Langmuir–Hinshelwood step cyclo[C(CHC)CHCHCHCHCH](a) + O(a) → cyclo[C(CC)CHCHCHCHCH](a) + OH(a) over Ru(101̄5) | optB88-vdW//rev-vdW-DF2 (remark: not checked against measurements) | reaction energy with each species adsorbed separately: 0.51 eV
a-SiO₂ slab with 4.1 surface OH per nm², reaction [C4H10O3P]* + Mo(CO)6 → [C4H10O3P]Mo(CO)5* + CO at a full inhibitor layer of butylphosphonic acid (bound by BuPO3H2 + OH* → PC4H10O3* + H2O; 3.4 per nm²), less one molecule per cell,, 1.45 nm² cell, gas at 10 Pa | transition-state theory on rev-vdW-DF2//r²SCAN+rVV10 (remark: not checked against measurements; one patch of a glass that a learned potential made; the separated products may be too high; the slab has a lower form; with estimated vibrations) | E_a for desorption of the gaseous product (Arrhenius, 250 °C): 0.08 eV | log10 of the rate coefficient for desorption of the gaseous product in s⁻¹ at 250 °C: 12.8
reaction Rh(cod)(Cp)* → Rh(cyclo[CH2CH2CHCHCH2CHCHCH])(Cp)* + H* on Rh(111), cod: 1,5-cyclooctadiene | RPBE//rev-vdW-DF2 (remark: the reactant is unbound in this method, so this means little) | barrier height from the adsorbed reactant to the transition state: 0.90 eV
CH₃CH₂CH on the Si-terminated (110) surface of Mo₃Si | r²SCAN+rVV10//rev-vdW-DF2 (remark: the same calculation in rev-vdW-DF2 missed its lab check) | energy of formation from CH₄(g) and H₂(g): 2.28 eV
amorphous Ga2O3, O atom (neighbours Ga at 1.84 Å (which has 4 O), Ga at 1.85 Å (4 O), Ga at 1.88 Å (4 O); 3.72 Å from the defect) at an O vacancy holding one H (charge +1; as H on metal; the missing O was bonded to 3 Ga; nearest metals Ga at 1.7 Å, Ga at 1.9 Å, Ga at 2.1 Å, Ga at 3.3 Å and Ga at 3.4 Å) | r²SCAN ΔSCF (remark: not checked against measurements; a learned potential made the glass; without the cell's charged background, about 0.2 eV higher per unit of positive charge) | O 1s XPS binding energy shift vs. the mean over O atoms in the defect-free film: 0.64 eV
bare monoclinic-phase HfO₂ (001) substrate, S atom (bonded to H and C, and to Hf of the surface; donating an H bond to O) of intact adsorbed EtSH, coverage 0.95 per nm² | r²SCAN+rVV10 (remark: the surface is metastable, as it has a lower form; at best metastable, as a reacted form is lower) | sulfur–hydrogen bond length: 1.37 Å | sulfur–carbon bond length: 1.83 Å | d(S–Hf_surf): 2.72 Å | H···O hydrogen-bond length (as donor): 1.98 Å | vertical distance above the highest heavy atom of the adsorbate-free surface: 1.6 Å
gas-phase reaction ZnCl2(thf) → ZnCl2 + THF, thf: tetrahydrofuran | a collision-limit estimate on ωB97M(2)//PBE0-D3(BJ) (remark: not checked against measurements) | upper-bound log10 k(p→∞) at 200 °C, with k in s⁻¹: 8.6 | upper-bound log10 k(p→∞) at 300 °C, with k in s⁻¹: 10.2 | upper-bound log10 k(p→∞) at 400 °C, with k in s⁻¹: 11.2
gas-phase reaction CH3CH(CH3)OH → CH3CHCH2 + H2O | r²SCAN+rVV10//PBE0-D3(BJ) (remark: the same calculation in ωB97M-V missed its lab check on main-group barriers) | enthalpy barrier at 298 K for one step: 246.6 kJ mol⁻¹